## Rb3TlPu2Te6 [C2/m]
r2SCAN+rVV10 results
nearest neighbours (Pu–Te): 3.08 Å
nearest neighbours (Tl–Te): 3.32 Å
nearest neighbours (Rb–Te): 3.53 Å

## monoclinic Hg₄Br [C2/m, no. 12]
r2SCAN+rVV10 results
nearest neighbours (Hg–Hg): 2.78 Å
nearest neighbours (Hg–Br): 3.02 Å

## monoclinic Zn₂Cu₂Ni₃ [C2/m, no. 12]
r²SCAN results
nearest neighbours (Ni–Zn): 2.47 Å
nearest neighbours (Ni–Cu): 2.48 Å

## orthorhombic Ir₆NiCo₅ [Immm, no. 71]
r²SCAN results
nearest neighbours (Co–Ir): 2.57 Å
nearest neighbours (Ni–Ir): 2.58 Å

## rhombohedral PuPb₂RbO₆ [R3, no. 146]
r2SCAN+U results
nearest neighbours (Pu–O): 2.01 Å
nearest neighbours (Pb–O): 2.40 Å
nearest neighbours (Rb–O): 2.72 Å

## tetragonal InY₂SrO [P4/mmm, no. 123]
r²SCAN results
nearest neighbours (Y–O): 2.42 Å
nearest neighbours (Sr–O): 2.52 Å
nearest neighbours (Sr–In): 3.42 Å

## tetragonal In₃Pt₁₂Rh [P4/mmm, no. 123]
r²SCAN results
nearest neighbours (Pt–Pt): 2.76 Å
nearest neighbours (Rh–Pt): 2.76 Å
nearest neighbours (Pt–In): 2.83 Å

## monoclinic Au₂Ba₆NS [P2₁/c, no. 14]
r2SCAN+rVV10 results
nearest neighbours (Ba–N): 2.71 Å
nearest neighbours (Ba–S): 3.09 Å
nearest neighbours (Ba–Au): 3.29 Å

## trigonal La₃SeS₂ [P-3m1, no. 164]
r2SCAN+rVV10 results
nearest neighbours (La–S): 2.92 Å
nearest neighbours (La–Se): 3.04 Å

## tetragonal Ir₂FeTa [P4/mmm, no. 123]
r²SCAN results
nearest neighbours (Fe–Ir): 2.70 Å
nearest neighbours (Ta–Ir): 2.70 Å

## monoclinic BaTlPSe₄ [P2₁/m, no. 11]
r2SCAN+rVV10 results
nearest neighbours (P–Se): 2.18 Å
nearest neighbours (Ba–Se): 3.23 Å
nearest neighbours (Tl–Se): 3.28 Å

## orthorhombic Fe₂OBr₂ [Fddd, no. 70]
r2SCAN+U results
nearest neighbours (Fe–O): 2.06 Å
nearest neighbours (Fe–Br): 2.60 Å

## Pd5ZnAl6 [P2/m]
r²SCAN results
nearest neighbours (Pd–Al): 2.61 Å
nearest neighbours (Zn–Al): 2.66 Å

## tetragonal Eu₂RbBr₅ [I4/mcm, no. 140]
r2SCAN+rVV10 results
nearest neighbours (Eu–Br): 3.01 Å
nearest neighbours (Rb–Br): 3.55 Å

## tetragonal GaIr₂Mg [P4/mmm, no. 123]
r²SCAN results
nearest neighbours (Ir–Ga): 2.59 Å
nearest neighbours (Mg–Ir): 2.69 Å

## tetragonal In₂AgMg₃ [P4/mmm, no. 123]
r²SCAN results
nearest neighbours (Mg–Ag): 2.86 Å
nearest neighbours (Mg–In): 3.12 Å